Calculated properties

HSE06 on r2SCAN geometries run on amorphous InGaZnO4 of low density (5.53 g/cm³), O atom (bonded to 1 In and 2 Ga; 2.97 Å from the defect) at an O vacancy holding two H (charge +2; as one H on metal and a hydroxyl; the missing O was bonded to 1 In and 2 Ga; nearest metals Ga at 1.7 Å, In at 2.2 Å, Ga at 2.5 Å, Zn at 3.0 Å and Ga at 3.5 Å) (remark: such values missed their lab check; a learned potential made the glass) finished: ¹⁷O QCC (C_Q) = 3.96 MHz
ωB97X-D3(BJ) run on gaseous RhHCl2⁻, doublet, anion of: dichlorohydridorhodium finished: Rh–H interatomic distance = 1.503 Å, centre-to-ligand Rh–Cl distance = 2.298 Å, ∠Cl–Rh–Cl = 174 degrees, Cl–Rh–H angle = 93 degrees
RPBE ΔSCF on r2SCAN+rVV10 geometries run on 0.25 ML O(hcp)/Ru(0001)-(2×2), C atom (bonded to H, 2 C and Ru; one of 7 alike) of intact adsorbed Ru(EtCp)2, areal coverage of 0.99 per square nanometer (remark: not checked against measurements; the hole is probably overscreened in this small cell) finished: ΔEB(C 1s) after adding the work function Φ of the adsorbate-free surface, relative to C bound to H, 2 C and Ru in gaseous (EtCp)2Ru (1.43, 1.43 and 2.18 Å from its non-H neighbors) = -0.04 eV
r2SCAN+rVV10 run on perovskite SrTiO3 with 2 Y for Ti and 1 O vacancy in 8 formula units, lowest arrangement found, stress-free, space group P1 (remark: not checked against measurements) finished: mean distance between strontium and its coordinating neighbours = 2.691 Å, minimum Sr bond distance d_min = 2.474 Å, Sr-site ECoN = 8.7, largest strontium shift from the ideal position = 0.27 Å, mean distance between titanium and its coordinating neighbours = 1.908 Å, minimum Ti bond distance d_min = 1.830 Å
rev-vdW-DF2//r2SCAN+rVV10 run on bare anatase TiO2(101), etch step CH2F2(g) → CH2F (on 1 O and 1 Ti) + F (on 1 Ti) (CH2F2 breaking its C-F bond), 1.16 nm² cell (remark: not checked against measurements) finished: barrier height ΔE‡ above the adsorbed pre-reaction complex = 1.24 eV, relative TS energy (separated reactants = 0) = 0.78 eV, reverse barrier height = 1.96 eV, overall barrier height (largest energy of any state relative to any preceding state) = 1.24 eV
r2SCAN (VASP) run on SiC [No. 186], Li occupying an interstitial site at a (3,1)-type single Shockley fault lying in the (0001) plane, 4H, Zhdanov symbol read toward the Si-face, q = +1, referenced to its lowest-energy site in bulk on the low-energy side of the polar stacking fault (remark: not checked against measurements; uncertain by about 0.005 eV from the potential step across the fault) finished: site energy E_site for a position adjacent to 4 C and offset 0.3 Å from the middle of the fault toward the cation-polar face = 0.060 eV, relative defect energy ΔE at a site with 4 silicon and 6 carbon neighbours, 0.3 Å from the fault mid-plane on the anion-face side = 1.454 eV, site energy at 2.2 Å from the fault center toward the anion face, next to 4 C = 0.015 eV, site energy E_site for a position adjacent to 3 C and offset 2.7 Å from the middle of the fault toward the cation-polar face = 0.244 eV, relative defect energy ΔE at a site with 4 silicon and 6 carbon neighbours, 2.8 Å from the fault mid-plane on the anion-face side = 1.405 eV, site energy at 4.9 Å from the fault center toward the anion face, next to 3 C = 0.187 eV
transition-state theory on HSE06-D3(BJ)//r2SCAN+rVV10 run on amorphous Al2O3 with 7.2 OH per nm², isopropoxodimethylaluminium adsorbed on a full inhibitor layer of acetylacetone (enol) (bound by Hacac + OH* → C5H7O2* + H2O; 3.6 per nm²), less one molecule per cell,, 1.11 nm² cell (remark: not checked against measurements; a better pose may have been missed; one patch of a glass that a learned potential made; the slab has a lower form; with estimated vibrations) finished: Arrhenius activation energy Ea,des for desorption of the intact molecule, T = 250 °C = 1.18 eV, log10 of the molecular desorption rate constant in s⁻¹ at 150 °C = 6.5, log10 of the molecular desorption rate constant in s⁻¹ at 250 °C = 9.2, log10 of the molecular desorption rate constant in s⁻¹ at 350 °C = 11.0
r2SCAN+rVV10 run on (0001) facet of LaF3, top La atom (originally bonded to 9 F) carrying 3 hfac (the surface has 3 F fewer), 1.33 nm² slab cell (remark: a state may be metastable; crowded by its periodic images) finished: Bader charge of the La atom = 2.42 e, total Bader charge on the ligands = -2.49 e, Δz(La), outward positive = 0.34 Å, minimum La-surface bond length = 2.41 Å, number of surface bonds retained by the La atom = 6
r2SCAN + a Boltzmann size-effect model run on L12 Cu3Au [Pm-3m], averaged over orientations, single crystal with fully diffuse surfaces (remark: not checked against measurements; its bulk resistivity comes from a calculation that missed its lab check) finished: resistivity of a 5 nm wide square wire at 295 K = 21.3 micro-ohm cm, resistivity of a 10 nm wide square wire at 295 K = 12.3 micro-ohm cm, resistivity of a 20 nm wide square wire at 295 K = 7.67 micro-ohm cm, resistivity of a 50 nm wide square wire at 295 K = 4.85 micro-ohm cm
PBEsol on r2SCAN+rVV10 geometries run on rutile TiO2 with 7 Ge for Ti in 8 formula units, one quasi-random cell, stress-free, space group Immm, the ideal rutile cell's axes a ≤ b (remark: not checked against measurements) finished: average oxygen Born charge along a = -2.18 e, average Z*bb(O) = -2.18 e, avg. O Born effective charge (BEC, cc component) = -2.39 e
HSE06 on r2SCAN geometries run on interstitial Rh solute atom in hydrogenated amorphous silicon carbonitride SiCN:H (39% H), lowest-energy site per supercell, averaged over supercells (remark: not checked against measurements; the glass is a bond-switching model; inside a band) finished: (3+/2+) charge transition level above the VBM = -0.11 eV
RPBE on rescaled rev-vdW-DF2 geometries run on atomic silicon incorporated interstitially just below the (111)-oriented Rh surface, Si: 1.8 at./nm², strongest-binding site 2.15–4.3 Å deep (remark: the same calculation in rev-vdW-DF2 missed its lab check on pure metals; metastable, as a structure with a displaced host atom lies lower) finished: absorption energy (Si taken from solid Si, negative if exothermic) = 1.24 eV, relative energy vs. surface Si = 2.38 eV
hybrid DFT (HSE06) run on zinc-blende InSb [F-43m], interstitial N (remark: an unsure finite-size correction; a lower state may be missing; this method missed its lab check on levels) finished: zero-phonon line (ZPL) for electron capture at q = +1 = 0.20 eV, lattice relaxation energy for electron capture by the +1 charge state = 0.66 eV
HISS run on Si, Te_Si, spin-polarized, total moment 0 μB at charge state +2 and 1 μB at charge state +1 finished: configuration-coordinate difference ΔQ between the q = +2 and q = +1 equilibrium geometries = 0.39 amu^½ Å, maximum atomic displacement between charge states +2 and +1 = 0.03 Å
r2SCAN+rVV10 run on 1L-MoS2 after adsorption of 5.7 F/nm², 1.40 nm² slab cell (remark: a rebuilt layer, which a real surface needn't reach; its electronic state is in doubt) finished: surface-modification-induced change in vacuum level relative to the electrostatic potential at the slab center = 0.59 eV
CCSD(T)//ωB97X-D3(BJ) run on process HfF(g) + e⁻ → Hf(g) + F⁺(g) + 2e⁻ (remark: not checked against measurements; an atom's spin-orbit lowering may be too small) finished: 0 K thermochemical threshold energy = 24.26 eV